Calculations on an O atom (bonded to 2 In and 1 Ga; 3.45 Å from the defect) at an O vacancy holding two H (charge 0; as two H on metals; the missing O was bonded to 4 In; nearest metals In at 2.1 Å, In at 2.3 Å, In at 2.3 Å, In at 2.5 Å and Zn at 3.5 Å) in InGaZnO4 in a low-density amorphous state at 5.53 g/cm³ with DFT (r2SCAN) (remark: not checked against measurements; a learned potential made the glass; the structure isn't a minimum in HSE06; with the core hole its sign may differ) yield an initial-state ΔBE(O 1s) vs. the O mean in the defect-free film of 0.22 eV and a change in the atom's initial-state O 1s binding energy on introducing the defect of -0.07 eV.

With r²SCAN-D4/SMD//B3LYP-D4, we obtain for Si–C bond cleavage in Si(NH2)3-CH2SiH3 (a cluster model of SiCN) by F⁻ in aqueous solution (3 additional explicit water molecules, 1 M etchant, associative mechanism) (remark: this method missed its lab check) a reactant-complex free energy at 25 °C, referenced to the free reactants of 20.5 kJ/mol, an activation free energy from the separated reactants to the first transition state (Si–F bond formation) at 25 °C of 65.1 kJ/mol, a ΔG_IM relative to the sum of the isolated reactants (adduct intermediate, T = 25 °C) of 49.4 kJ/mol, a Gibbs energy at 25 °C of the second transition state, where the Si–C bond is cleaved and hydrogen is transferred, referenced to infinitely separated reactants of 136.8 kJ/mol and a product-complex free energy at 25 °C, referenced to the free reactants of -54.8 kJ/mol.

With transition-state theory on r²SCAN+rVV10, we obtain for one Cl2 molecule in amorphous SiO2 (at one cell's bottleneck, in a ring of 9 Si and 9 O atoms, centred 2.17 Å from the nearest atom of the undisturbed glass, closest contact Cl to O 2.71 Å) (remark: not checked against measurements; a learned potential made the glass; uncertain by an order of magnitude or more; a real film may be far more permeable) a log₁₀[P/(mol m⁻¹ s⁻¹ Pa⁻¹)] (that cell, dilute gas, 200 °C) of -29.7, a log₁₀[P/(mol m⁻¹ s⁻¹ Pa⁻¹)] (that cell, dilute gas, 400 °C) of -25.7 and a log₁₀[P/(mol m⁻¹ s⁻¹ Pa⁻¹)] (that cell, dilute gas, 900 °C) of -21.4.

Calculations on the gas-phase dissociative electron attachment e⁻ + W(O)H2 → W(O)H + H⁻ with ωB97M-V//ωB97X-D3(BJ) (remark: not checked against measurements) yield a 0 K thermochemical threshold energy of 2.59 eV.